Calculated properties

A C atom (in C2H5S; bonded to 3 H and C) of reacted EtSH (split into C3H8S (with CH3 from the slab, with no bond to the surface) and H (on O)) on α-cristobalite SiO2(101) with 4.9 OCH3 per nm² (coverage 0.61 per nm²) was studied in PBEsol ΔSCF on r2SCAN+rVV10 geometries (remark: not checked against measurements; other products may be lower), where its C 1s core-level shift vs. C bonded to 3 H and C in gaseous EtSH equals -1.05 eV.
the reaction Rh(EtCp)(cod)* → Rh(EtCp)* + cod* on Rh(211) precovered with 7.9 NH per nm² (1.78 nm² cell, cod: 1,5-cyclooctadiene) was studied in rev-vdW-DF2 (remark: this method missed its lab check on clean surfaces' barriers; the clean surface was searched harder than the layer; DFT didn't follow the whole path; it binds differently on the clean surface; the clean surface's value is doubtful), where its transition-state destabilization relative to the clean surface, both energies referenced to the gas (positive = less stable) equals 3.68 eV.
the reaction Ti(C6H6)2(g) + 2 SiH3N(CH3)2(g) → TiSi2(s) + C6H6(g) + 2 CH3NCH2(g) + 3 C2H2(g) + 4 H2(g) was studied in CCSD(T) with measured sublimation enthalpies and rev-vdW-DF2's formation energy of the solid, where its enthalpy change of the reaction at 298 K equals 6.94 eV.
the F-decorated V_N near the interface between Si₃N₄ and the polar GaN surfaces (Si₃N₄/GaN interface #1 (Ga-polar, (0001)), 3.4 Å on the amorphous Si₃N₄ side) was studied in HSE06 (remark: one site in one model), where its net magnetic moment (spin only) in charge state +2 equals 0.00 μ_B, its d_min of the F atom (bond to Si, q = +2) equals 1.761 angstrom and its IAO-based partial atomic charge on F at total charge +2 equals -0.43 e.